DFT results

[r2SCAN] Mn2RuGa (P4/mmm), at 2 GPa: (V − V0)/V0 = -1.275 %
[r2SCAN] HfNb3Pt8 (Immm): enthalpy of formation = -0.85 eV atom⁻¹
[HSE06] rhombohedral Pt7Ta6 (R-3m): density of states within about 0.4 eV of the Fermi energy = 0.612 states/eV per atom
[r2SCAN] orthorhombic BaKI2Br (Pmmm), P = 1.5 GPa, initial space group P21/m: ρ_calc = 4.273 g cm⁻³, average distance from each atom to its closest neighbor = 3.472 Å, shortest interatomic distance involving Ba = 3.227 Å
[MACE-MPA-0 (machine-learned potential)] cubic CdFe4Ta (F-43m): V/N = 13.6 Å3/atom
[PBEsol] tetragonal germanium ditelluride (I-42d): unit cell dimension a = 5.814 Å, unit cell dimension c = 11.22 Å, ρ_calc = 5.742 g cm⁻³, average distance from each atom to its closest neighbor = 2.618 Å
[GLLB-SC] monoclinic ordered RbTe0.75Se0.25 (Pm): electron effective mass = 1.03 m0
[evGW0+BSE] rhombohedral ordered Cs0.5Rb0.5O4Br0.5Cl0.5 (R3m): lowest direct exciton binding energy = 3.781 eV, lowest bright exciton energy = 6.754 eV, threshold energy for strong absorption (10 per micrometer) = 6.652 eV, reflectance (589 nm) = 3.566 %, 589 nm refractive index = 1.466
[r2SCAN] monoclinic FeCaOSe (P2_1): enthalpy of formation = -1.85 eV atom⁻¹
[PBEsol] Ba4SrMgN2Bi2 (Cmmm) (remark: without LO-TO splitting): maximum zone-center phonon frequency (no LO-TO splitting) = 496 cm⁻¹
[HSE06] ZnHg4Se2Te3 (C2/m): calculated band-gap energy = 0.00 eV
[MGGAC] tetragonal UNa2F8 (I4/mmm): calculated minimum direct energy gap = 3.673 eV
[PBEsol+D3] tetragonal indium metal (I4/mmm), uniaxial [001] strain of +3% (remark: doubtful: the k-mesh, or the interpolation on it, may be too coarse): strain energy = 2.988 meV per atom, σ (uniaxial, tension positive) = 1.245 GPa
[SevenNet-0 (machine-learned potential)] monoclinic GaAl5PAs2Sb3 (Cm): enthalpy of formation = -0.32 eV atom⁻¹
[HSE06] Ru7In3 (C2/m): enthalpy of formation = 0.24 eV atom⁻¹
[HSE06] SnCd6Se5Te2 (R3m): enthalpy of formation = -0.60 eV atom⁻¹
[HSE06] Al5Sb3Te3 (Pmm2), +1.5% biaxial strain in the (001) plane: calculated band-gap energy = 1.44 eV
[r2SCAN] tetragonal FeRuSrP2 (I-4m2): unit cell dimension a = 3.910 Å, unit cell dimension c = 11.44 Å, ρ_calc = 5.820 g cm⁻³, average distance from each atom to its closest neighbor = 2.456 Å
[r2SCAN] rhombohedral InSbO2 (R-3m): calculated band-gap energy = 0.00 eV
[WC] TaNi4Al5 (P4/mmm): density of states within about 0.2 eV of the Fermi energy = 0.401 states/eV per atom
[AM05+SOC] 1T-vanadium(IV) selenide, pressure: 1.5 GPa: magnetic moment = 0.20 μB/atom
[r2SCAN+rVV10] rhombohedral AlNi3Mn2S8 (R-3m): V/N = 16.8 Å3/atom
[HSE06] tetragonal Al4IrCaSi2 (P4/mmm), strained +1.2% in shear between [100] and [001]: calculated band-gap energy = 0.00 eV
[PET-MAD-S 1.6 (machine-learned potential)] MgHg2Be2Te5 (R3m), at 1 GPa: V/N = 29.2 Å3/atom